Crystal	System	Method	Remark	Result
gas-phase reaction Cu(MeCp) → Cu + MeCp	-	r²SCAN-D4//PBE0-D3(BJ)	not checked against measurements	bond strength as the dissociation enthalpy at T = 298 K 203.0 kJ/mol
gas-phase reaction MoF5(OEt) → MoF5 + OEt	-	ωB97M(2)//PBE0-D3(BJ)	not checked against measurements	bond strength as the dissociation enthalpy at T = 298 K 278.2 kJ/mol
the gas-phase reaction TaCl4(OiPr) → TaCl4 + OiPr	-	ωB97M(2)//PBE0-D3(BJ)	not checked against measurements	bond strength as the dissociation enthalpy at T = 298 K 411.7 kJ/mol
gas-phase reaction ZnCl2(AsH3) → ZnCl2 + AsH3	-	CCSD(T)//PBE0-D3(BJ)	not checked against measurements	bond strength as the dissociation enthalpy at T = 298 K 28.6 kJ/mol
gas-phase reaction NbI → Nb + I	-	r²SCAN-D4//PBE0-D3(BJ)	not checked against measurements; spin-orbit coupling is treated only roughly	bond strength as the dissociation enthalpy at T = 298 K 297.6 kJ/mol
gas-phase reaction AlCl2(OH) → AlCl2 + OH	-	ωB97M(2)//PBE0-D3(BJ)	not checked against measurements	bond strength as the dissociation enthalpy at T = 298 K 529.1 kJ/mol
the gas-phase reaction La(guan)3 → La(guan)2 + guan	guan: N,N'-diisopropyl-2-dimethylamidoguanidinato	ωB97M(2)//PBE0-D3(BJ)	not checked against measurements; the functionals disagree widely	bond strength as the dissociation enthalpy at T = 298 K 477.5 kJ/mol
gas-phase reaction V(NtBu)(NEtMe)3 → V(NtBu)(NEtMe)2 + NEtMe	-	PBE0-D3(BJ)	not checked against measurements	bond strength as the dissociation enthalpy at T = 298 K 271.4 kJ/mol; entropy change of the reaction at 298 K and 1 bar 216 J/(mol K)